DFT results

r²SCAN+rVV10 gives BaZrB₂O₆ (P6₃/m, hexagonal) a formation energy of -3.21 eV per atom.
r²SCAN predicts that Fe5Ni4Ge4 (P-43m) has a formation energy of -0.10 eV per atom.
r²SCAN+rVV10 predicts that U₂PbO₄Br₄ (C2/m, monoclinic) has a formation energy of -2.41 eV per atom.
r²SCAN+U gives CrNbF6 (P-1) a formation energy of -3.06 eV per atom.
PBE gives Na₂SeO₄ (I-42d, tetragonal) a formation energy of -1.34 eV per atom. Experiment gives Na2SeO4 (Fddd) a formation enthalpy of -254 kcal/mol, or -1.57 eV/atom (298 K).
r²SCAN+rVV10 gives BePt₂Na₄ (I4/mmm, tetragonal) a formation energy of -0.14 eV per atom.
r²SCAN predicts that orthorhombic SnAg₃ has a formation energy of 0.02 eV per atom. Measurements on SnAg3 (Pmmn) find a formation enthalpy of -16.7 kJ/mol (ε, 298 K, nominal composition Ag0.744Sn0.256, tin solution calorimetry).
r²SCAN predicts that ZnPtC₂N₂ (C2/c, monoclinic) has a formation energy of 0.08 eV per atom.
HSE06 predicts that BeLi₂SiS₄ (I-4, tetragonal) has a formation energy of -1.19 eV per atom.
HSE06 gives Ba2LuGaO5 (Cmcm) a formation energy of -2.84 eV per atom.
r²SCAN gives SnMnAg₂Te₄ (I-42m, tetragonal) a formation energy of -0.27 eV per atom.
r²SCAN+rVV10 predicts that Rb₅I₃BrCl (Imm2, orthorhombic) has a formation energy of -1.86 eV per atom.
r²SCAN+rVV10 predicts that PtHg₂Br₆ (P-1, triclinic) has a formation energy of -0.38 eV per atom.
r²SCAN predicts that ZrNiAl-type SnPtLa has a formation energy of -1.16 eV per atom.
rev-vdW-DF2 predicts that Nb₂CBr₂ (P-3m1, trigonal) has a formation energy of -0.83 eV per atom.
r²SCAN+U+rVV10 predicts that TiCl₂F (I4₁md, tetragonal) has a formation energy of -2.48 eV per atom.
r²SCAN gives Ru2TiGe (Fm-3m) a formation energy of -0.76 eV per atom.
r²SCAN+rVV10 gives rock-salt SnS a formation energy of -0.43 eV per atom. As measured, SnS (Pnma) has a formation enthalpy of -101.8 kJ/mol (298 K).
r²SCAN+U gives TcCoSr₂O₆ (C2/m, monoclinic) a formation energy of -2.33 eV per atom.
r²SCAN+U gives Mn₂NaO₄ (P2/m, monoclinic) a formation energy of -1.97 eV per atom.
r²SCAN predicts that In₄PtSr (Cmcm, orthorhombic) has a formation energy of -0.61 eV per atom.
HSE06 gives Sc₂CdTl₂Te₅ (P3m1, trigonal) a formation energy of -0.96 eV per atom.
r²SCAN gives CdBiO₂F (P2₁/m, monoclinic) a formation energy of -1.65 eV per atom.
r²SCAN gives BaLi₂Ge₂ (I4/mmm, tetragonal) a formation energy of -0.51 eV per atom.